formula	theory	computed VBM–CBM gap [eV]
CdI2-type titanium(II) chloride	r2SCANh	2.10